When the (001) surface of LaCrF6 (space group Fm-3m) (12.6 Å film) is calculated with TASK, the magnetization M is 0.38 μ_B/atom. We ran MACE-MPA-0 (machine-learned potential) on Al₆Cr₅ (space group Immm) (remark: not the ground state) and found that its formation energy per atom is 0.02 eV atom⁻¹. We ran rev-vdW-DF2 on Tl substituting for Ge (site 1 of 3) in BaGe2 (space group Pnma) (1 in 32) (remark: doubtful: it includes the strain energy of another functional's geometry) and found that its ΔE_sub is 0.88 eV. We ran r²SCANh on a neutral In vacancy (site 2 of 2) in CaIn2PbBr6 (space group R3) (30-atom cell) and found that its calculated largest energy gap near the Fermi level is 1.802 eV, its calculated gap between the highest occupied and lowest unoccupied levels is 1.097 eV, its net spin magnetic moment per cell is 1 μ_B and its maximum local spin moment is 0.396 μ_B. When ScAl2 (space group P63/mmc) is calculated with GGA-PBEsol, the V/N is 17.8 Å3/atom. When arsenic replacing tellurium in Pb₇S₆Te (space group R-3m) (1 in 4) is calculated with r²SCAN, the ΔE_sub is 1.33 eV. When rhenium replacing titanium in rutile (TiO₂) (1 in 16) is calculated with HSE, the calculated gap between the highest occupied and lowest unoccupied levels is 1.739 eV, the net spin magnetic moment per cell is 3 μ_B and the maximum local spin moment is 1.663 μ_B. When InGaSbAs (space group P1) is calculated with GGA-PBEsol, the calculated band gap is 0.00 eV.